PET-OMat-S (machine-learned potential) run on GaVO4 (space group Pnc2) finished: bulk modulus K = 175 GPa